Computed values

Within HSE06, K2HgSiSSe3 [Cm] is found to have a mean distance from the K site to its 4 nearest neighbours of 3.242 Å.